First-principles data

| Compound | System | Method | Remark | Result |
|---|---|---|---|---|
| amorphous InGaZnO4 of low density (5.53 g/cm³) | 10 O atoms (those within 4 Å of the defect) at an O vacancy holding one H (charge -1; as H on metal; the missing O was bonded to 1 In, 1 Ga and 1 Zn; nearest metals Ga at 1.8 Å, Zn at 1.9 Å, In at 2.6 Å, Ga at 2.8 Å and Ga at 3.4 Å) | r2SCAN | not checked against measurements; a learned potential made the glass; metals trap two of the electrons, and in HSE06 such forms are almost never as stable as charge +1; without the cell's charged background, about 0.2 eV higher per unit of positive charge | initial-state ⟨EB(defect) − EB(no defect)⟩ for the O 1s level of the same atoms 0.20 eV |
| a-InZnO (In:Zn = 1:2) | 84 O atoms, sample 2, generated by quenching, no defect introduced | r2SCAN | not checked against measurements; a learned potential made the glass | mean initial-state ΔEB(O 1s) for the 4 sites with 2 In + 1 Zn coordination (zero at the mean of all O sites) -0.52 eV; mean initial-state ΔEB(O 1s) for the 25 sites with 2 In + 2 Zn coordination (zero at the mean of all O sites) 0.07 eV; mean initial-state ΔEB(O 1s) for the 8 sites with 3 In + 1 Zn coordination (zero at the mean of all O sites) 0.06 eV; mean initial-state ΔEB(O 1s) for the 5 sites with 1 In + 2 Zn coordination (zero at the mean of all O sites) -0.24 eV; mean initial-state ΔEB(O 1s) for the 26 sites with 1 In + 3 Zn coordination (zero at the mean of all O sites) 0.07 eV; average initial-state O 1s binding energy shift of the 8 atoms coordinated by 4 Zn, relative to the average over all O atoms 0.08 eV |